## tetragonal ScZr₂In [No. 139]
PBEsol results
density: 6.57 g/cm³
energy above competing phases: 24 meV/atom
states at Fermi level: 1.21 per eV per atom

## orthorhombic YNiSi [No. 62]
r²SCAN results
density: 5.73 g/cm³
energy above competing phases: 10 meV/atom
cohesive energy: 5.31 eV/atom
states at Fermi level: 0.55 per eV per atom

## Ni5Se8 [F-43m]
r²SCAN+rVV10 results
density: 6.47 g/cm³
energy above competing phases: 19 meV/atom
cohesive energy: 3.90 eV/atom
states at Fermi level: 0.51 per eV per atom

## rhombohedral Li₈TaNb₇O₂₄ [No. 146]
r²SCAN results
density: 4.99 g/cm³
energy above competing phases: 0 meV/atom
cohesive energy: 6.16 eV/atom

## orthorhombic Mn₅Ga [No. 65]
r²SCAN results
density: 6.51 g/cm³
energy above competing phases: 16 meV/atom
cohesive energy: 3.26 eV/atom
states at Fermi level: 0.51 per eV per atom

## wolframite-type magnesium molybdate
r²SCAN+U results
density: 4.69 g/cm³
energy above competing phases: -45 meV/atom

## TiGeO4 [P-421m]
r²SCAN results
density: 5.17 g/cm³
energy above competing phases: 49 meV/atom
cohesive energy: 5.84 eV/atom

## monoclinic Ba₆Pt₃Au [No. 11]
r²SCAN results
density: 7.09 g/cm³
energy above competing phases: 16 meV/atom
cohesive energy: 4.01 eV/atom
states at Fermi level: 0.61 per eV per atom